First-principles data

At the RPBE//r2SCAN+rVV10 level, the reaction Al(OH)3* → Al vacancy + Al(OH)3(g) at a top Al atom (originally bonded to 3 F and 3 O) on surface-fluorinated α-Al2O3(0001), 10.2 F nm⁻² (in a rebuilt form of the surface, 1.37 nm² cell) (remark: not checked against measurements; a state may be metastable; the surface has many rebuilt forms, and lower ones may exist) shows a desorption energy of the etch product of 4.00 eV.

According to r2SCAN+rVV10, the reaction Hf(acac)4* → Hf vacancy + Hf(acac)4(g) at a top Hf atom (originally bonded to 6 F) on amorphous-phase HfOF2 (1.39 nm² cell) (remark: not checked against measurements; a state may be metastable; crowded by its periodic images; one site of one small amorphous model) has a desorption energy of the etch product of 3.40 eV.

At the RPBE//r2SCAN+rVV10 level, the reaction ZrBr4* → Zr vacancy + ZrBr4(g) at a top Zr atom (originally bonded to 6 F) on β-ZrF4(-111) (1.80 nm² cell) (remark: not checked against measurements; a state may be metastable) shows a desorption energy of the etch product of -1.85 eV.

According to r2SCAN+rVV10, the reaction Hf(OiPr)2* + 2 F* → Hf vacancy + HfF2(OiPr)2(g) at a top Hf atom (originally bonded to 6 F) on HfF4(100) (1.52 nm² cell) (remark: not checked against measurements; a state may be metastable) has a desorption energy of the etch product of 4.46 eV.

At the ωB97M-V//r2SCAN+rVV10 level, the reaction YCl2* + F* → YFCl2(g) at the added Y atom (originally bonded to 6 F) on YF3(010) plus one YF3 unit (1.66 nm² cell) (remark: not checked against measurements) shows a desorption energy of the etch product of 3.12 eV.

According to RPBE//r2SCAN+rVV10, the reaction YCl3(DME)* + 3 H* (on O) → Y vacancy holding 3 H + YCl3(DME)(g) (DME = 1,2-dimethoxyethane) at a top Y atom (originally bonded to 5 O) on bare bixbyite Y2O3(111) (1.94 nm² cell) (remark: not checked against measurements; a state may be metastable) has a desorption energy of the etch product of 3.35 eV.

According to r2SCAN+rVV10, the reaction Cu(NH2)* + Cl* → Cu vacancy + CuCl(NH2)(g) at a top Cu atom (originally bonded to 4 Cl) on CuCl2(001) (1.67 nm² cell) (remark: not checked against measurements; a lower magnetic state may exist) has a desorption energy of the etch product of 3.52 eV.

According to r2SCAN+rVV10, the reaction Hf(C2H5)2* + 2 F* → Hf vacancy + HfF2(C2H5)2(g) at a top Hf atom (originally bonded to 6 F; already out on the surface, 6.3 Å from its lattice site) on fluorinated monoclinic HfO2(-111), with 18.3 F per nm² (in a rebuilt form of the surface, 1.31 nm² cell) (remark: not checked against measurements; the surface has many rebuilt forms, and lower ones may exist; the surface is metastable, as it has a lower form) has a desorption energy of the etch product of 2.53 eV.

According to r2SCAN+rVV10, the reaction Ga(CH3CN)* + 3 F* → Ga vacancy + GaF3(CH3CN)(g) at a top Ga atom (originally bonded to 5 F) on GaF3(01-12) (5-fold-coordinated site) (2.01 nm² cell) (remark: not checked against measurements) has a desorption energy of the etch product of 5.39 eV.

At the r2SCAN+rVV10 level, the reaction FeI2* → Fe vacancy + FeI2(g) at a top Fe atom (originally bonded to 5 Cl) on FeCl2(10-14) (1.50 nm² cell) (remark: not checked against measurements; includes a rearrangement of the surface; the vacancy's form may be peculiar to r2SCAN+rVV10) shows a desorption energy of the etch product of 2.33 eV.

According to r2SCAN+rVV10, the reaction Fe(acac)* + 2 F* → Fe vacancy + FeF2(acac)(g) at a top Fe atom (originally bonded to 5 F) on FeF3(01-12) (5-fold-coordinated site) (1.33 nm² cell) (remark: not checked against measurements) has a desorption energy of the etch product of 4.93 eV.

According to ωB97M-V//r2SCAN+rVV10, the reaction CaBr2* → Ca vacancy + CaBr2(g) at a top Ca atom (originally bonded to 7 F) on CaF2(111) (1.52 nm² cell) (remark: not checked against measurements; a state may be metastable) has a desorption energy of the etch product of 6.34 eV.